{"compound": "ordered Sc₂S₀.₅Se₂.₅", "space_group": "C2/m", "method": "AM05", "remark": "doubtful: it includes the strain energy of another functional's geometry", "formation enthalpy [eV/atom]": -1.73}
{"compound": "Co₃Cu₃Pt", "space_group": "R3m", "method": "SevenNet-l3i5 (machine-learned potential)", "formation enthalpy [eV/atom]": 0.12}
{"compound": "AsBa₄Br₅", "space_group": "Immm", "method": "MACE-MPA-0 (machine-learned potential)", "formation enthalpy [eV/atom]": -2.08}
{"compound": "B₄Cr₃", "space_group": "Immm", "method": "GGA-PBEsol", "formation enthalpy [eV/atom]": -0.51, "observed": "formation enthalpy = -281.2 kJ/mol (orthorhombic, 298 K)"}
{"compound": "RuSi₄Zr₄", "space_group": "C2/m", "method": "GGA-PBEsol", "formation enthalpy [eV/atom]": -1.00}
{"compound": "Cd₃S₃Se₂TeZn₃", "space_group": "Cm", "method": "GGA-PBEsol", "formation enthalpy [eV/atom]": -0.61}
{"compound": "Br₆CoRu", "space_group": "C2/m", "method": "vdW-DF2", "remark": "doubtful: it includes the strain energy of another functional's geometry", "formation enthalpy [eV/atom]": -0.51}
{"compound": "AsBe₂Ge₂P₃", "space_group": "C2", "method": "DFT-LDA", "formation enthalpy [eV/atom]": -0.26}
{"compound": "CNbTi", "space_group": "P-3m1", "system": "P-3m1 atomic arrangement with 12% mixed pairs", "method": "HSE", "remark": "doubtful: it includes the strain energy of another functional's geometry", "formation enthalpy [eV/atom]": -0.70}
{"compound": "CrCo3", "space_group": "Pmmn", "method": "DFT-LDA", "remark": "doubtful: it includes the strain energy of another functional's geometry", "formation enthalpy [eV/atom]": -0.08}
{"compound": "Hg₂PbS₃", "space_group": "P3m1", "method": "r²SCAN", "formation enthalpy [eV/atom]": -0.26}
{"compound": "LuMoO₄", "space_group": "C2/c", "method": "vdW-DF", "remark": "doubtful: it includes the strain energy of another functional's geometry", "formation enthalpy [eV/atom]": -2.83}
{"compound": "C₃SiTi₈", "space_group": "R-3m", "method": "GGA-PBEsol", "formation enthalpy [eV/atom]": -0.47}
{"compound": "CoRu₃V₄", "space_group": "P4/mmm", "method": "GGA-PBEsol", "formation enthalpy [eV/atom]": -0.19}
{"compound": "Pt2NiAl4", "space_group": "R-3m", "method": "PET-OMat-S (machine-learned potential)", "formation enthalpy [eV/atom]": -0.90}
{"compound": "Fe₂MnNi₄", "space_group": "Imm2", "method": "PET-OMat-S (machine-learned potential)", "formation enthalpy [eV/atom]": -0.02}
{"compound": "ordered Sr₀.₂₅Ba₀.₇₅Au", "space_group": "P3m1", "method": "HSE", "formation enthalpy [eV/atom]": -0.61}
{"compound": "AuCu₂La", "space_group": "Amm2", "method": "optB88-vdW", "remark": "doubtful: it includes the strain energy of another functional's geometry", "formation enthalpy [eV/atom]": -0.44}
{"compound": "Al₂Cl₂SSe", "space_group": "Pm", "method": "DFT-LDA", "remark": "doubtful: it includes the strain energy of another functional's geometry", "formation enthalpy [eV/atom]": -1.45}
{"compound": "AlCdPd₂Sr", "space_group": "I-4m2", "method": "TM", "formation enthalpy [eV/atom]": -0.43}
{"compound": "Ir2Si", "space_group": "Fm-3m", "method": "AM05", "remark": "doubtful: it includes the strain energy of another functional's geometry", "formation enthalpy [eV/atom]": -0.47}
{"compound": "AlInPSb", "space_group": "P3m1", "method": "r²SCAN", "formation enthalpy [eV/atom]": -0.26}
{"compound": "AgAlCuNi", "space_group": "Pmmm", "method": "PET-OMat-S (machine-learned potential)", "formation enthalpy [eV/atom]": -0.16}
{"compound": "Rb2MnFeC6N6", "space_group": "Fm-3m", "method": "r²SCAN", "formation enthalpy [eV/atom]": -0.28}